{"compound": "atomic N adsorbed on bare wurtzite ZnO(10-10)", "system": "coverage of 0.75 × 10¹⁴ cm⁻²", "method": "r2SCAN+rVV10", "remark": "a bond of the surface opens", "total Bader charge summed over the adsorbate atoms, net of nuclear charge [e]": -0.61, "vacuum level shift upon adsorption [eV]": 0.04, "absolute net spin population of the adsorbate from Hirshfeld analysis [μ_B]": 0.37}
{"compound": "Sc in place of Al at the 180° domain wall on (10-10) in wurtzite AlN", "system": "the zigzag inversion boundary IDB*, charge 0, one defect per 93 Å² of wall", "method": "HSE06 on r2SCAN+rVV10 geometries", "remark": "not checked against measurements", "trapping energy of the defect at the domain wall, positive if attractive [eV]": 0.080, "magnitude of ΔE between the domains on either side of the wall [eV]": 0.000}
{"compound": "a-WO₃ surface (4.1 OH nm⁻²) representing the native oxide of tungsten", "system": "reaction [C4H10O3P]* + Ru(tmm)(CO)3 → [C4H10O3P]Ru(tmm)(CO)2* + CO (Ru(tmm)(CO)3 = tricarbonyl(trimethylenemethane)ruthenium) at a full inhibitor layer of butylphosphonic acid (bound by BuPO3H2 + OH* → PC4H10O3* + H2O; 1.4 per nm²), less one molecule per cell,, 1.46 nm² of surface per supercell", "method": "optB88-vdW//r2SCAN+rVV10", "remark": "not checked against measurements; one patch of a glass that a learned potential made", "energy change of reaction from isolated reactants to adsorbed products [eV]": 0.88, "ΔE_r for non-interacting reactants going to non-interacting products [eV]": 1.17}
{"compound": "cyclic adsorbate cyclo[CH(CH₃)CH₂CH₂CH₂CH₂] on a Rh(211) slab", "method": "rev-vdW-DF2", "longest intra-adsorbate C-C bond length [Å]": 1.55}
{"compound": "Ru(0001) (clean surface)", "system": "W atom (in C5O5W; bonded to 5 C, and to 3 Ru of the surface) of reacted W(CO)6 (split into C5O5W (on Ru) and CO (on Ru)), coverage 0.99 × 10¹⁴ cm⁻²", "method": "r2SCAN ΔSCF on r2SCAN+rVV10 geometries", "remark": "its lab check passed, but had no case like this; its calibration, in a metal, may not carry over; other products may be lower; less sure for a transition metal in a compound", "binding energy E_b of the tungsten 4f7/2 level with respect to the Fermi energy after calibration to one experimental line [eV]": 31.07}
{"compound": "clean NiSi(010) (Pnma setting, b the shortest axis)", "system": "Se atom (bonded to 2 H, and to Ni of the surface) of intact adsorbed H2Se, coverage 0.89 × 10¹⁴ cm⁻²", "method": "r2SCAN+rVV10", "remark": "the thin slab distorts; the surface is metastable, as it has a lower form; at best metastable, as a reacted form is lower", "length of the Se–H bond [Å]": 1.48, "r(Se_ads–Ni_surf) [Å]": 2.42, "Δz above the uppermost heavy atom of the adsorbate-free surface [Å]": 2.4}
{"compound": "a-InZnO (In:Zn = 1:1)", "system": "O atom (bonded to 4 In; 2.72 Å from the defect) at an O vacancy (charge +2; the missing O was bonded to 4 In; nearest metals In at 2.1 Å, In at 2.3 Å, In at 2.3 Å, In at 2.6 Å and Zn at 3.0 Å)", "method": "DFT (r2SCAN)", "remark": "not checked against measurements; a learned potential made the glass; without the cell's charged background, about 0.2 eV higher per unit of positive charge; with the core hole its sign may differ", "initial-state contribution to the O 1s binding energy shift from the average over O atoms in the defect-free film [eV]": 0.13, "initial-state O 1s core-level shift (CLS) from the same atom's binding energy in the pristine structure [eV]": -0.21}
{"compound": "amorphous InGaZnO4 of low density (5.24 g/cm³)", "system": "O atom (bonded to 2 Ga and 1 Zn; 3.46 Å from the defect) at an O vacancy holding one H (charge +1; as H on metal; the missing O was bonded to 1 In and 2 Zn; nearest metals Zn at 1.8 Å, In at 2.2 Å, Zn at 2.9 Å, Ga at 3.1 Å and Ga at 3.2 Å)", "method": "DFT (r2SCAN)", "remark": "not checked against measurements; a learned potential made the glass; without the cell's charged background, about 0.2 eV higher per unit of positive charge; with the core hole its sign may differ", "initial-state contribution to the O 1s binding energy shift from the average over O atoms in the defect-free film [eV]": 0.51, "initial-state O 1s core-level shift (CLS) from the same atom's binding energy in the pristine structure [eV]": 0.55}
{"compound": "the gas-phase dissociative electron attachment e⁻ + MoOI2 → MoI2 + O⁻", "method": "B2GP-PLYP-D3(BJ)//ωB97X-D3(BJ)", "remark": "not checked against measurements", "thermochemical reaction threshold ΔE(0 K) [eV]": 5.49}
{"compound": "Al₂O₃/Al₀.₂₅Ga₀.₇₅N(0001) interface with a nearby oxygen vacancy", "system": "2.7 Å deep in a-Al₂O₃ on Ga-face Al₀.₂₅Ga₀.₇₅N (0001), interface 1, 4 Al neighbours, Fermi level at the Al₀.₂₅Ga₀.₇₅N valence-band maximum, chemical potential from the O₂ molecule", "method": "HISS", "remark": "one site in one model; not checked against measurements", "formation energy for a defect charge of +1 [eV]": 3.01}
{"compound": "bond scission of adsorbed SiCl₃N(CH₃)₂ that gives N(CH₃)₂* and SiCl₃* on Si-terminated C54-type TiSi₂(111)", "method": "RPBE//rev-vdW-DF2", "remark": "only an estimate, as no saddle converged", "apparent activation barrier, referenced to the gas-phase reactant [eV]": 1.97}
{"compound": "a-HfO₂ with an OH site density of 6.7 sites/nm²", "system": "reaction Hf(NEtMe)4 → HfC12H32N4(H)* (in which the surface's O-H bond parts, with what it took from the surface in brackets; Hf(NEtMe)4 = tetrakis(ethylmethylamido)hafnium) at a full inhibitor layer of acetylacetone (enol) (bound by Hacac + OH* → C5H7O2* + H2O; 3.3 per nm²), surface cell area 1.19 nm², p = 10 Pa", "method": "transition-state theory on HSE06-D3(BJ)//r2SCAN+rVV10", "remark": "not checked against measurements; a product has no bond to the surface, and might desorb; crowded by its periodic images; one patch of a glass that a learned potential made; the product can fall back, so it assumes a further step that takes 1 s; with estimated vibrations", "log₁₀ of the net reaction rate per surface site (s⁻¹) at 150 °C, side reactions ignored": -27.9, "log₁₀ of the net reaction rate per surface site (s⁻¹) at 250 °C, side reactions ignored": -26.4, "log₁₀ of the net reaction rate per surface site (s⁻¹) at 350 °C, side reactions ignored": -25.4}
{"compound": "transition state in the aqueous cleavage of the Ge-Si bond of Ge(SiH3)F2-SiH3 (a cluster model of SiGe) by HF", "system": "3 further explicit waters, etchant at 1 mol/L, direct path with no adduct; at this point: Ge-F forms, Ge-Si breaks and 3 H transfers", "method": "ωB97M-V/SMD//B3LYP-D4", "Wiberg bond index of the Ge–Si bond to the leaving group": 0.13, "intrinsic atomic orbital (IAO) charge on the Ge center [e]": 1.41, "IAO atomic charge on the departing Si atom [e]": -0.11, "forming-bond Ge–F Wiberg index": 0.62}
{"compound": "a-SiO₂ with an OH site density of 4.1 sites/nm²", "system": "reaction O-H* + Ru(C6H6)(chd) → O-Ru(C6H6)(chd·H)* (Ru(C6H6)(chd) = (benzene)(1,3-cyclohexadiene)ruthenium) at a full inhibitor layer of bis(dimethylamino)dimethylsilane (bound by SiMe2(NMe2)2 + H* → SiC4H12N* + C2H7N; 2.1 per nm²), less one molecule per cell,, 1.45 nm² of surface per supercell", "method": "r2SCAN+rVV10", "remark": "not checked against measurements; one patch of a glass that a learned potential made; the reference layer relaxed to a lower form; the slab has a lower form", "energy change of reaction from isolated reactants to adsorbed products [eV]": -0.33}
{"compound": "C_S in free-standing monolayer Janus 2H-MoSSe", "method": "r2SCAN+rVV10", "remark": "not checked against measurements", "formation energy when neutral (from graphite and α-S) [eV]": 3.87}
{"compound": "perovskite SrTiO3 with 1 C for Ti in 4 formula units", "system": "stress-free, space group P1", "method": "DD-PBE0 on r2SCAN+rVV10 geometries", "remark": "not checked against measurements", "computed electronic band gap [eV]": 4.23}
{"compound": "amorphous In-Ga-Zn oxide (In:Ga:Zn = 1:1:4)", "system": "O atom (bonded to 4 Zn; 3.86 Å from the defect) at interstitial H (charge -1; as a hydroxyl; nearest metals Zn at 2.2 Å, Zn at 2.7 Å, In at 2.7 Å, Zn at 2.7 Å and Zn at 2.8 Å)", "method": "HSE06 on r2SCAN geometries", "remark": "such values missed their lab check; a learned potential made the glass; it may ionize in a larger cell; metals trap two of the electrons, and in HSE06 such forms are almost never as stable as charge +1", "¹⁷O quadrupolar coupling constant C_Q [MHz]": -1.60}
{"compound": "CaAg", "space_group": "Cmcm", "method": "RPBE + Boltzmann transport", "remark": "the same calculation in r2SCAN missed its lab check", "phonon-limited electron mean free path at 295 K along the a axis, calculated as ρλ divided by the phonon-limited resistivity [nm]": 13.6, "electron mean free path in the b direction at 295 K, as the ρλ product over the electron-phonon resistivity [nm]": 13.6, "EMFP at 295 K, ∥ c (ρλ product / phonon-limited resistivity) [nm]": 15.6, "current-weighted electron MFP along a at 295 K [nm]": 15.7, "λ_e along b (current-weighted, T = 295 K) [nm]": 16.0, "electron mean free path along [001], weighted by contribution to the current, at 295 K [nm]": 16.8}
{"compound": "clean α-Al₂O₃(0001)", "system": "O atom (bonded to Mo, and to Al of the surface) of intact adsorbed MoOCl4, coverage 0.73 × 10¹⁴ cm⁻²", "method": "PBEsol ΔSCF on r2SCAN+rVV10 geometries", "remark": "its lab check passed, but had no case like this; partly dissociated, with a bond stretched by over 18%; a bond of the surface opens; less sure, as electrons probably drifted into a level that the hole pulls down", "O 1s BE (vs. E_vac of the adsorbate-free surface, one-point calibration to experiment) [eV]": 537.31, "O 1s core-level shift with respect to the substrate line [eV]": 1.85}
{"compound": "initially unpassivated gold (100) surface with bromine adsorbed to an areal density of 8.9 atoms/nm²", "system": "reaction 1/2 Br2(g) → Br(surface), periodic surface cell, 1.34 nm² in area", "method": "RPBE//r2SCAN+rVV10", "remark": "r2SCAN+rVV10 missed its lab check; a rebuilt layer, which a real surface needn't reach", "mean ΔE_rxn from zero up to this coverage [eV]": -0.46, "average ΔE of reaction over the coverage range from 5.9 per nm² to the present coverage [eV]": -0.03}
{"compound": "HF* → F* + H* on Si-terminated NbSi₂(101̄2)", "method": "rev-vdW-DF2", "remark": "this method missed its lab check", "activation energy from the adsorbed reactant [eV]": 0.15, "apparent activation barrier, referenced to the gas-phase reactant [eV]": -0.06}
{"compound": "β-Ga₂O₃", "space_group": "C2/m", "system": "Cᵢ defect, charge +3, spin 1/2, about Cs symmetry, nucleus: Ga with 4 O at 1.79 to 1.97 Å, 2.4 Å from the atom with the most spin, mean of 2 alike", "method": "r2SCAN on HSE06 geometries", "remark": "this charge is never the stable one; the isotropic part lacks core polarization; in a test radical the isotropic part was over 25% off the all-electron value", "Fermi contact term for ⁶⁹Ga [MHz]": -46.7, "dipolar hyperfine coupling T(⁶⁹Ga) (A∥ = A_iso + 2T) [MHz]": 3.63}
{"compound": "monoclinic (P21/c) ZrO2 with Te on 6.25% of the cation sites", "system": "stress-free, one quasi-random Zr30Te2O64 cell", "method": "r2SCAN+rVV10", "remark": "not checked against measurements", "relative energy (polar Pca2_1 phase = 0) [meV per formula unit]": -34.5}
{"compound": "amorphous Ga-Zn oxide (Ga:Zn = 2:1)", "system": "Ga atom (bonded to 4 O at 1.83 to 1.87 Å), defect-free, quenched sample 1", "method": "r2SCAN with semicore states", "remark": "such values missed their lab check; a learned potential made the glass", "⁷¹Ga quadrupole coupling C_Q (eQV_zz/h) [MHz]": -16.9}